mBEEF run on Rh3Te2 (R32, no. 155) finished: ΔEf = -0.38 eV per atom
PET-OMAD-S (machine-learned potential) run on Al3Ga5P8 (R3m, no. 160) finished: incompressibility = 80 GPa